compound, space group, theory, band gap calculated with r2SCAN including spin-orbit coupling [eV]
Sc3SnB, #221, r2SCAN with spin-orbit coupling, 0.00
Ag2HgSiTe4, #121, r2SCAN with spin-orbit coupling, 0.06